DFT results

According to r2SCAN meta-GGA, the (150) facet of strontium gold nitride (Sr2AuN) in Cmcm has a surface energy of 0.6 J/m².
At the r2SCAN meta-GGA level, intermetallic ZnAl3 in Pm-3m shows a density of 3.87 g/cm³, an energy above competing phases of 41 meV/atom, a cohesive energy of 3.02 eV/atom and a states at Fermi level of 0.35 per eV per atom.
At the r²SCAN+U+rVV10 level, lithium tungsten oxide (Li7W5O16) in P1 shows a formation energy of -2.2 eV per atom.
At the r2SCAN meta-GGA level, the (110) facet of zirconium niobium telluride (Zr4NbTe4) in I4/m shows a surface energy of 0.4 J/m².
According to a hydrogen-like model (on r²SCAN+rVV10's band mass), the Li interstitial in Cu2HgSiTe2Se2 in C2 (remark: a hydrogen-like estimate) has a defect's donor level, below the conduction-band bottom of 0.01 eV and a defect's deepest level, from the nearer band edge of 0.01 eV.
At the HSE06 hybrid DFT level, AgZn2InPo4 in I-42m (remark: without spin-orbit coupling) shows a calculated band gap of 0.1 eV.
At the r2SCAN meta-GGA level, a neutral Co-site vacancy in intermetallic Fe2Co13 in P-1 shows a change of the net moment by a vacancy of -1.49 μB.
At the r²SCAN+U level, scandium orthovanadate in P2/c shows a magnetic moment of 0.0 μB per atom.